Computed values

Q: What does r²SCAN give for amorphous CoTaWZr (atomic ratio Co:Ta:W:Zr = 58:17:14:11) (remark: a learned potential made the glass)?
A: The density is 12.00 g/cm³, the mean coordination is 12.3, the mean bond length is 2.702 Å and the formation energy is 0.0819 eV/atom.

Q: What does r2SCAN+rVV10 give for amorphous Si–Sr–O–N (36.1 at.% Si, 6.9 at.% Sr, 12.5 at.% O and 44.4 at.% N) (remark: a learned potential made the glass)?
A: The density is 3.219 g/cm³, the Young's modulus is 165 GPa, the mean coordination of the cations is 4.48, the mean bond length is 1.980 Å and the formation energy is -1.53 eV/atom.

Q: What does r²SCAN give for amorphous Co56Fe18Ta17Cu9 (remark: a learned potential made the glass)?
A: The density is 10.70 g/cm³, the mean coordination is 12.5, the mean bond length is 2.601 Å and the formation energy is 0.0887 eV/atom.

Q: What does r2SCAN+rVV10 give for a-As41Te26Se20S13 (remark: a learned potential made the glass)?
A: The density is 4.653 g/cm³, the Young's modulus is 17.2 GPa, the mean coordination is 2.43, the mean bond length is 2.500 Å and the formation energy is 0.0300 eV/atom.

Q: What does r²SCAN give for amorphous FeTaB (atomic ratio Fe:Ta:B = 71:9:20) (remark: a learned potential made the glass)?
A: The density is 8.691 g/cm³, the mean coordination is 12.2, the mean bond length is 2.513 Å and the formation energy is 0.0221 eV/atom.

Task: estimate the r2SCAN+rVV10 result for amorphous Ge5Te75Se20 (remark: a learned potential made the glass).
Answer: density 5.441 g/cm³, Young's modulus 17.9 GPa, mean coordination 2.26, mean bond length 2.717 Å and formation energy 0.0796 eV/atom

Q: What does r²SCAN give for amorphous FeCoBP (atomic ratio Fe:Co:B:P = 43:21:18:18) (remark: a learned potential made the glass)?
A: The density is 7.041 g/cm³, the mean coordination is 11.3, the mean bond length is 2.424 Å and the formation energy is -0.117 eV/atom.

Task: estimate the r2SCAN+rVV10 result for amorphous Al–La–Hf–Y–O–N (24.7 at.% Al, 10.9 at.% La, 4.2 at.% Hf, 2.1 at.% Y, 44.8 at.% O and 13.4 at.% N) (remark: a learned potential made the glass).
Answer: density 4.995 g/cm³, Young's modulus 116 GPa, mean coordination of the cations 5.12, mean bond length 2.120 Å and formation energy -2.97 eV/atom

Task: estimate the r²SCAN result for amorphous CoNiB (atomic ratio Co:Ni:B = 53:16:31) (remark: a learned potential made the glass).
Answer: density 8.021 g/cm³, mean coordination 11.8, mean bond length 2.333 Å and formation energy -0.0286 eV/atom

Q: What does r2SCAN+rVV10 give for amorphous Hf–Zr–Ta–O (21.2 at.% Hf, 10.2 at.% Zr, 1.7 at.% Ta and 66.9 at.% O) (remark: a learned potential made the glass)?
A: The density is 8.245 g/cm³, the Young's modulus is 149 GPa, the mean coordination of the cations is 6.45, the mean bond length is 2.111 Å and the formation energy is -3.66 eV/atom.

Task: estimate the r2SCAN+rVV10 result for amorphous Si92B8 oxynitride with 80% N (remark: a learned potential made the glass).
Answer: density 2.880 g/cm³, Young's modulus 214 GPa, mean coordination of the cations 3.95, mean bond length 1.708 Å and formation energy -1.36 eV/atom

Task: estimate the r²SCAN result for amorphous ZrAlFe (atomic ratio Zr:Al:Fe = 78:15:7) (remark: a learned potential made the glass).
Answer: density 6.159 g/cm³, mean coordination 12.3, mean bond length 3.114 Å and formation energy -0.0439 eV/atom

Task: estimate the r2SCAN+rVV10 result for amorphous Si–Al–Mg–O (18.6 at.% Si, 13.8 at.% Al, 4.8 at.% Mg and 62.8 at.% O) (remark: a learned potential made the glass).
Answer: density 2.587 g/cm³, Young's modulus 88.8 GPa, mean coordination of the cations 4.16, mean bond length 1.742 Å and formation energy -3.03 eV/atom

Task: estimate the r2SCAN+rVV10 result for amorphous Hf–Sc–O (22.1 at.% Hf, 13.5 at.% Sc and 64.4 at.% O) (remark: a learned potential made the glass).
Answer: density 7.632 g/cm³, Young's modulus 149 GPa, mean coordination of the cations 6.29, mean bond length 2.107 Å and formation energy -3.76 eV/atom

Q: What does r2SCAN+rVV10 give for amorphous Hf49Zr31Al11Si9 oxide (remark: a learned potential made the glass)?
A: The density is 7.024 g/cm³, the Young's modulus is 134 GPa, the mean coordination of the cations is 6.05, the mean bond length is 2.069 Å and the formation energy is -3.57 eV/atom.

Task: estimate the r2SCAN+rVV10 result for amorphous Ge10Ga7Te53Se30 (remark: a learned potential made the glass).
Answer: density 5.130 g/cm³, Young's modulus 18.4 GPa, mean coordination 2.50, mean bond length 2.601 Å and formation energy -0.0792 eV/atom

Q: What does r2SCAN+rVV10 give for amorphous Al–Hf–Sr–O (29.7 at.% Al, 5.9 at.% Hf, 4 at.% Sr and 60.4 at.% O) (remark: a learned potential made the glass)?
A: The density is 4.392 g/cm³, the Young's modulus is 131 GPa, the mean coordination of the cations is 5.05, the mean bond length is 1.974 Å and the formation energy is -3.31 eV/atom.

Q: What does r2SCAN+rVV10 give for amorphous In71Zn29 oxide (remark: a learned potential made the glass)?
A: The density is 6.618 g/cm³, the Young's modulus is 104 GPa, the mean coordination of the cations is 5.25, the mean bond length is 2.119 Å and the formation energy is -1.72 eV/atom.

Task: estimate the r2SCAN+rVV10 result for amorphous Si–Y–O–N (31.6 at.% Si, 6.9 at.% Y, 37.5 at.% O and 24 at.% N) (remark: a learned potential made the glass).
Answer: density 3.190 g/cm³, Young's modulus 128 GPa, mean coordination of the cations 4.38, mean bond length 1.853 Å and formation energy -2.31 eV/atom

Q: What does r2SCAN+rVV10 give for amorphous Al–Hf–Ba–O (15.1 at.% Al, 13.1 at.% Hf, 11.5 at.% Ba and 60.3 at.% O) (remark: a learned potential made the glass)?
A: The density is 5.877 g/cm³, the Young's modulus is 84.1 GPa, the mean coordination of the cations is 5.68, the mean bond length is 2.261 Å and the formation energy is -3.41 eV/atom.

Task: estimate the r2SCAN+rVV10 result for amorphous Ti–Hf–Si–Sr–O (23.4 at.% Ti, 4.4 at.% Hf, 4.4 at.% Si, 1.7 at.% Sr and 66.1 at.% O) (remark: a learned potential made the glass).
Answer: density 4.509 g/cm³, Young's modulus 110 GPa, mean coordination of the cations 5.58, mean bond length 1.983 Å and formation energy -3.31 eV/atom

Q: What does r2SCAN+rVV10 give for amorphous Hf–Al–La–O (19.5 at.% Hf, 10.1 at.% Al, 6.5 at.% La and 63.9 at.% O) (remark: a learned potential made the glass)?
A: The density is 7.286 g/cm³, the Young's modulus is 130 GPa, the mean coordination of the cations is 5.91, the mean bond length is 2.121 Å and the formation energy is -3.61 eV/atom.

Q: What does r2SCAN+rVV10 give for amorphous Sn56In34Si10 oxide (remark: a learned potential made the glass)?
A: The density is 6.336 g/cm³, the Young's modulus is 121 GPa, the mean coordination of the cations is 5.72, the mean bond length is 2.074 Å and the formation energy is -1.89 eV/atom.

Task: estimate the r2SCAN+rVV10 result for amorphous Si–Al–O–N (28.1 at.% Si, 13.8 at.% Al, 20.3 at.% O and 37.7 at.% N) (remark: a learned potential made the glass).
Answer: density 2.997 g/cm³, Young's modulus 200 GPa, mean coordination of the cations 4.10, mean bond length 1.765 Å and formation energy -1.75 eV/atom